{"formula": "outward B diffusion at W(110)", "case": "1.8 B atoms/nm², from its most stable site 2.15 to 4.3 Å deep to that up to 2.15 Å deep", "xc": "BEEF-vdW on rescaled rev-vdW-DF2 geometries", "remark": "not checked against measurements", "energy barrier for the entire pathway, neglecting zero-point vibrational energy [eV]": 1.69}
{"formula": "(100) surface of LiF", "case": "ligand transfer F* + ZrCl4 → Cl* + ZrFCl3, which hands Cl to a top Li atom (originally bonded to 5 F), 1.18 nm² cell", "xc": "HSE06-D3(BJ)//r2SCAN+rVV10", "remark": "r2SCAN+rVV10 missed its lab check on barriers; a more strongly bound state lies off this path; no saddle was found", "overall barrier including desorption (largest rise from any state to a later one) [eV]": 1.27}
{"formula": "B diffusion into the stepped Rh(211) surface", "case": "1.4 B atoms/nm², from its most stable site up to 2.15 Å deep to that 2.15 to 4.3 Å deep", "xc": "BEEF-vdW on rescaled rev-vdW-DF2 geometries", "remark": "not checked against measurements", "energy barrier for the entire pathway, neglecting zero-point vibrational energy [eV]": 2.11}
{"formula": "dehydroxylated α-quartz SiO2(0001) with siloxane bridges", "case": "etch step (*O)2SiF2 + HF(g) + H2O(g) → (*O)SiF3 + *OH + H2O(g) (HF breaking the Si-O back bond, with H2O as the proton's relay; once the site has reacted with 2 HF), 1.44 nm² cell", "xc": "HSE06-D3(BJ)//r2SCAN+rVV10 with a ωB97M-V cluster correction", "remark": "r2SCAN+rVV10 missed its lab check on barriers; a better way to the gas may need less", "overall energy barrier (largest increase from any state to a subsequent one, including desorption) [eV]": 0.57}
{"formula": "fluorinated monoclinic HfO2(-111) surface at a F coverage of 18.3 nm⁻²", "case": "ligand transfer F* + Al(CH3)3 → CH3* + AlF(CH3)2, which hands CH3 to a top Hf atom (originally bonded to 5 F and 3 O; already with 1 CH3 in place of as many F), 1.31 nm² cell", "xc": "ωB97M-V//r2SCAN+rVV10", "remark": "r2SCAN+rVV10 missed its lab check on barriers; a higher saddle may lie on the way; a surface atom is also pulled from its site; the product has a lower form; the starting surface has a lower form; the surface is metastable, as it has a lower form", "overall barrier including desorption (largest rise from any state to a later one) [eV]": 2.65}
{"formula": "RuAl(110) surface carrying 9.0 F atoms per nm² on its terrace", "case": "etch step *RuF4 + *F → RuF5(g) (the Ru is an adatom, and takes F from the terrace), 1.00 nm² cell", "xc": "RPBE//r2SCAN+rVV10", "remark": "not checked against measurements; includes a rearrangement of the surface; its electronic state is in doubt; other bonds change too; r2SCAN+rVV10's magnetism here may be an artefact; the open-shell product is less sure", "overall barrier including desorption (largest rise from any state to a later one) [eV]": 4.07}
{"formula": "outward diffusion of H at the Mo/Si-terminated tetragonal MoSi2(110) surface", "case": "the most weakly bound atom of an adsorbed layer of 9.3 H atoms/nm² (5 per cell), with the others left on the surface, from its most stable site 2.15 to 4.3 Å deep to that up to 2.15 Å deep", "xc": "BEEF-vdW on rescaled rev-vdW-DF2 geometries", "remark": "not checked against measurements", "energy barrier for the entire pathway, neglecting zero-point vibrational energy [eV]": 0.43}
{"formula": "inward F diffusion at Al-terminated θ-CuAl2(001)", "case": "1.4 F atoms/nm², from its most stable site on the surface to that up to 2.15 Å deep", "xc": "r2SCAN+rVV10 on rescaled rev-vdW-DF2 geometries", "remark": "not checked against measurements; not fully relaxed", "energy barrier for the entire pathway, neglecting zero-point vibrational energy [eV]": 2.37}
{"formula": "outward O diffusion at Ru(10-11)", "case": "the most weakly bound atom of an adsorbed layer of 4.5 O atoms/nm² (3 per cell), with the others left on the surface, from its most stable site 2.15 to 4.3 Å deep to that up to 2.15 Å deep", "xc": "rev-vdW-DF2", "remark": "not checked against measurements", "energy barrier for the entire pathway, neglecting zero-point vibrational energy [eV]": 1.47, "zero-point energy (ZPE) contribution to the activation barrier [eV]": -0.04, "attempt frequency ν0 (T = 300 °C) [s⁻¹]": 9.5e+12}
{"formula": "H diffusion into the Mo(100) surface", "case": "the most weakly bound atom of an adsorbed layer of 15.1 H atoms/nm² (12 per cell), with the others left on the surface, from its most stable site on the surface to that up to 2.15 Å deep", "xc": "RPBE on rescaled rev-vdW-DF2 geometries", "remark": "not checked against measurements", "energy barrier for the entire pathway, neglecting zero-point vibrational energy [eV]": 1.08}
{"formula": "InGaZnO4 (amorphous, OH coverage 6.9 nm⁻²)", "case": "reaction O-H* + Zr(NMe2)4 → O-Zr(NMe2)3* + HNMe2 (first ligand exchange), 1.16 nm² cell", "xc": "HSE06-D3(BJ)//r2SCAN+rVV10", "remark": "r2SCAN+rVV10 missed its lab check on barriers; no saddle was found; one patch of a glass that a learned potential made; the barrier from the intact adsorbed state is unknown; the path ends above the lowest product, and the step's own rise may be far lower", "overall energy barrier including desorption (largest rise from any state to a subsequent one) [eV]": 1.04}
{"formula": "bixbyite-phase In2O3(111) after hydroxylation, with 3.4 μ-OH per nm²", "case": "etch step *In + *OH + HBr(g) → *In-Br + H2O(g) (HBr turning OH into H2O), 1.78 nm² cell", "xc": "RPBE//r2SCAN+rVV10", "remark": "not checked against measurements; a better way to the gas may need less; no saddle was found", "overall energy barrier (largest increase from any state to a subsequent one, including desorption) [eV]": 0.55}
{"formula": "outward H diffusion at Ti(0001)", "case": "1.9 H atoms/nm², from its most stable site up to 2.15 Å deep to that on the surface", "xc": "rev-vdW-DF2", "remark": "this method missed its lab check; magnetic, but relaxed without spin", "energy barrier for the entire pathway, neglecting zero-point vibrational energy [eV]": 0.36, "zero-point energy (ZPE) contribution to the activation barrier [eV]": -0.01, "attempt frequency ν0 (T = 300 °C) [s⁻¹]": 1e+13}
{"formula": "diffusion of subsurface S toward the Si-terminated TaSi2(10-12) surface", "case": "1.0 S atoms/nm², from its most stable site up to 2.15 Å deep to that on the surface", "xc": "rev-vdW-DF2", "remark": "not checked against measurements; a host atom moved far off its site; metastable, as a structure with a displaced host atom lies over 1 eV lower; a lower route may have been missed", "energy barrier for the entire pathway, neglecting zero-point vibrational energy [eV]": 0.52, "zero-point energy (ZPE) contribution to the activation barrier [eV]": -0.02, "attempt frequency ν0 (T = 300 °C) [s⁻¹]": 5.8e+12}
{"formula": "outward O diffusion at Pd(111)", "case": "the most weakly bound atom of an adsorbed layer of 5.0 O atoms/nm² (3 per cell), with the others left on the surface, from its most stable site 2.15 to 4.3 Å deep to that up to 2.15 Å deep", "xc": "RPBE on rescaled rev-vdW-DF2 geometries", "remark": "not checked against measurements", "energy barrier for the entire pathway, neglecting zero-point vibrational energy [eV]": 0.85}
{"formula": "ZnF2(110) with one added ZnF2 unit", "case": "ligand transfer F* + SiCl4 → Cl* + SiFCl3, which hands Cl to the added Zn atom (originally bonded to 5 F), 1.65 nm² cell", "xc": "RPBE//r2SCAN+rVV10", "remark": "r2SCAN+rVV10 missed its lab check on barriers; a barrierless path may exist; the product has a lower form", "overall barrier including desorption (largest rise from any state to a later one) [eV]": 0.42}